Crystal  Symmetry  Case  Method  Remark  Cleaving energy [J/m^2]
Sb6S3Se2Te4  Cm, No. 8  sheet, 1L  rVV10  -  0.39
tantalum molybdenum rhenium sulfide (TaMoReS6)  Cm, No. 8  sheet, 2-layer slab  PET-OMAD-S+D3(BJ) (machine-learned potential)  -  0.91
Zr2TaSe5Te  Cm, No. 8  sheet, 2-layer slab  rVV10  -  0.44
MoSTe  Pmmn, No. 59  sheet, 1L  MACE-MPA-0+D3(BJ) (machine-learned potential)  -  0.55
TaNbAgS4  P3m1  sheet, 2 layers  rVV10  -  0.49
hafnium vanadium telluride (Hf3VTe8)  R-3m, No. 166  sheet, 2-layer slab  rev-vdW-DF2  doubtful  0.26
ScTeI  Pmmn, No. 59  sheet, 1L  rVV10  -  0.32
SnBiSbTe4  P2/m  sheet, 1 layer  r2SCAN+rVV10  -  0.30
GeSbTe3  P21/m, No. 11  sheet, 2-layer slab  rVV10  -  0.52
NbS2Br2  C2/m  sheet, 1 layer  MACE-MPA-0+D3(BJ) (machine-learned potential)  -  0.38
copper tin bromide (Cu2SnBr6)  R-3, No. 148  sheet, 4-layer slab  HSE06+D3  -  0.19
Pb3CdSSe3  Imm2, No. 44  sheet, 1L  r2SCAN+rVV10  -  0.45